DFT results

We ran LDA on the (111) surface of Cs2SnI6 [Fm-3m] (7.0 Å film) and found that its theoretical min. direct gap is 0.594 eV.